{"compound": "Mg2RhAu4", "space_group": "#139", "method": "PET-OMat-S (machine-learned potential)", "lowest optical phonon at the zone centre (negative if imaginary) [cm⁻¹]": 43.74}